low-BaSi₂O₅(100) with a face-centered cubic Au(111) overlayer by r2SCAN+rVV10 => shortest distance across the interface 3.17 angstrom, interface dipole 1.07 eV
Ima2 Sr2In2O5(100) on C2/m Al2O3(100) by r2SCAN+rVV10 with HSE06 band edges => hole barrier from Sr₂In₂O₅ into Al₂O₃ 1.27 eV, electron barrier from Al₂O₃ into Sr₂In₂O₅ -3.07 eV
Ga₃Al on an a-Al₂O₃ substrate by r2SCAN (remark: a learned potential made the glass; this method failed a lab check: effective work function on HfO₂) => gate electrode EWF 3.86 eV
P-3m1 PtS2(0001) on Fd-3m Ge(111) by r2SCAN+rVV10 with HSE06 band edges => hole barrier from PtS₂ into Ge -0.519 eV, electron barrier from Ge into PtS₂ 0.00959 eV
R-3m Sb(01-15) on Pbam Ru5Si3(010) by r2SCAN+rVV10 => work of separation 1.96 J/m^2, shortest distance across the interface 2.52 angstrom, Φ(Sb) − Φ(Ru₅Si₃) -0.545 eV
rhombohedral RbDyO₂(0001) on top of cubic Si(110), fit 4 by r2SCAN+rVV10 with HSE06 band edges (remark: 4f levels left out) => hole barrier from RbDyO₂ into Si -0.375 eV, electron barrier from Si into RbDyO₂ 3.55 eV
rhombohedral RbNdO₂(10-14) on top of tetragonal CuInS₂(110) by r2SCAN+rVV10 with HSE06 band edges (remark: 4f levels left out) => hole barrier from RbNdO₂ into CuInS₂ -0.779 eV, electron barrier from CuInS₂ into RbNdO₂ 2.82 eV
tetragonal TiAlN₂(001) [rock salt (100)] with a tetragonal FePt(001) overlayer by r2SCAN+rVV10 => work of separation 3.23 J/m^2, shortest distance across the interface 2.38 angstrom, Φ(FePt) − Φ(TiAlN₂) 3.46 eV
hexagonal MoTe₂(0001) with a trigonal CaMg₂Sb₂(0001) overlayer by r2SCAN+rVV10 => work of separation 0.361 J/m^2, shortest distance across the interface 3.12 angstrom, interface dipole -0.108 eV
orthorhombic SrZrO₃(001) with an orthorhombic SrN₆(011) overlayer by r2SCAN+rVV10 => work of separation 1.24 J/m^2, shortest distance across the interface 2.42 angstrom, interface dipole 0.724 eV
monolayer ZrS₂ stacked on monolayer MoSeTe by r2SCAN+rVV10 with HSE06 band edges (remark: unreliable, as it has next to no gap) => electron barrier from MoSeTe into ZrS₂ -1.22 eV
orthorhombic Cr₃C₂(001) with a tetragonal CoPt(001) overlayer by r2SCAN+rVV10 => shortest distance across the interface 2.33 angstrom
RhW (space group Pmma) by r2SCAN => r2SCAN-calculated adhesion work W_adh at the interface with MgO(001) 0.47 J/m^2, MgO(001) interface energy σ_int from r2SCAN DFT 3.00 J/m^2, r2SCAN adhesion-to-cohesion ratio on the (001) surface of MgO 0.10
Au(111) bonded to Sr₂TiO₄(001) (K2NiF4 type) by r2SCAN+rVV10 (remark: this method failed a lab check: a work of adhesion's change between two substrates) => work of separation 0.830 J/m^2, work of adhesion W_ad (at most 2γ_metal) 0.835 J/m^2, angle of contact 109 degrees
B1 LiF(100) on top of trigonal CaZn₂P₂(0001) by r2SCAN+rVV10 with HSE06 band edges => hole barrier from LiF into CaZn₂P₂ -5.62 eV, electron barrier from CaZn₂P₂ into LiF 4.73 eV
trirutile-type MgTa₂O₆(100) with a cubic YNiBi(100) overlayer by r2SCAN+rVV10 => work of separation 1.52 J/m^2, shortest distance across the interface 2.13 angstrom, interface dipole -0.880 eV
InAs–GaAs₁₋ₓSbₓ (x = 0.9375) heterointerface on InAs(001) by HSE06 with spin–orbit coupling => electron barrier from InAs into GaAs₀.₀₆₂₅Sb₀.₉₃₇₅ 0.802 eV, hole barrier from InAs into GaAs₀.₀₆₂₅Sb₀.₉₃₇₅ -0.555 eV, theoretical energy gap of InAs 0.300 eV, theoretical energy gap of GaAs₀.₀₆₂₅Sb₀.₉₃₇₅ 0.548 eV
P-6m2 NbN(10-10) on P212121 BaSiO3(001) by r2SCAN+rVV10 => shortest distance across the interface 1.98 angstrom, interface dipole 2.63 eV
P63mc BeO(10-10) on R-3m KTbS2(10-14) by r2SCAN+rVV10 with HSE06 band edges (remark: 4f levels left out) => hole barrier from BeO into KTbS₂ -2.53 eV, electron barrier from KTbS₂ into BeO 3.92 eV
LaY2Au3 (space group P21/m), partner: MgO(001), face: (0 0 1) by r2SCAN+rVV10 => adhesion energy per unit area on MgO(001) at the r²SCAN+rVV10 level 0.71 J/m^2, W_ad/W_coh with MgO(001) (r²SCAN+rVV10) 0.32, interfacial energy with MgO(001) (r2SCAN+rVV10) 1.66 J/m^2
tetragonal MgSiAs₂(110) with an α-V₃S(110) overlayer by r2SCAN+rVV10 (remark: this method failed a lab check: work of separation) => work of separation 1.91 J/m^2
Pnnm FeSe2(010) on P42/mnm ZnSb2O6(100), fit 2 by r2SCAN+rVV10 => work of separation 1.50 J/m^2, shortest distance across the interface 2.01 angstrom, interface dipole -1.16 eV
Pm-3m AuZn(110) on I4/mmm Ba2ZnN2(001) by r2SCAN+rVV10 (remark: this method failed a lab check: work of separation) => work of separation 0.932 J/m^2
orthorhombic YF₃(010) on top of orthorhombic Ba₅Sb₄(201) by r2SCAN+rVV10 with HSE06 band edges => hole barrier from YF₃ into Ba₅Sb₄ -6.94 eV, electron barrier from Ba₅Sb₄ into YF₃ 2.66 eV
hexagonal AuSn(10-11) on top of half-Heusler YNiSb(100) by r2SCAN+rVV10 with HSE06 band edges (remark: this method failed a lab check: a barrier's change between two metals on one substrate) => E_c − E_F at the interface 0.195 eV, E_F − E_v at the interface 0.206 eV
α-GaO₂H (space group Pnma) by an estimate of the branch point (r2SCAN+rVV10) => E_CNL − E_V 3.81 eV
cubic MgPd(100) on top of orthorhombic Rh₂S₃(100) by r2SCAN+rVV10 with HSE06 band edges (remark: this method failed a lab check: a barrier's change between two metals on one substrate) => E_c − E_F at the interface 0.484 eV, E_F − E_v at the interface 0.661 eV
Si₁₋ₓGeₓ (x = 0.09375)–Si₁₋ₓGeₓ (x = 0.59375) heterointerface on Si₀.₉₀₆₂₅Ge₀.₀₉₃₇₅(001) by HSE06 with spin–orbit coupling => electron barrier from Si₀.₉₀₆₂₅Ge₀.₀₉₃₇₅ into Si₀.₄₀₆₂₅Ge₀.₅₉₃₇₅ 0.195 eV, hole barrier from Si₀.₉₀₆₂₅Ge₀.₀₉₃₇₅ into Si₀.₄₀₆₂₅Ge₀.₅₉₃₇₅ -0.518 eV, theoretical energy gap of Si₀.₉₀₆₂₅Ge₀.₀₉₃₇₅ 1.08 eV, theoretical energy gap of Si₀.₄₀₆₂₅Ge₀.₅₉₃₇₅ 0.757 eV
trigonal SnS₂(0001) with a tetragonal VNi₃(112) overlayer by r2SCAN+rVV10 (remark: this method failed a lab check: work of separation) => work of separation 2.41 J/m^2
cubic Li₂S(110) with a half-Heusler YNiSb(110) overlayer by r2SCAN+rVV10 => work of separation 0.796 J/m^2, shortest distance across the interface 2.41 angstrom, interface dipole 0.722 eV
hexagonal BeO(10-10) with a tetragonal CdZnTe₂(100) [zincblende (110)] overlayer by r2SCAN+rVV10 => work of separation 0.501 J/m^2, shortest distance across the interface 2.41 angstrom, interface dipole 0.293 eV
tetragonal BaTiO₃(110) with an orthorhombic perovskite YScO₃(100) overlayer, fit 2 by r2SCAN+rVV10 => work of separation 2.65 J/m^2, shortest distance across the interface 1.98 angstrom, interface dipole -0.0554 eV